Simulation summary

Calculations on a F_{Te} center in Rb₂Te₃ (Pnma, #62) (Wyckoff 4c, x = 0.24, y = 0.25, z = 0.78) with r²SCAN+rVV10 with HSE06 band edges yield an ε(0/1−) − Ev of 0.66 eV and an Ec − ε(0/1−) of 0.72 eV.
Calculations on a Hᵢ center in ScTbRb₂Te₄ (P2/m, #10) with r²SCAN+rVV10 with HSE06 band edges (remark: further charges may be stable; 4f levels left out) yield an ε(1+/1−) − Ev of 0.77 eV and an Ec − ε(1+/1−) of 0.95 eV.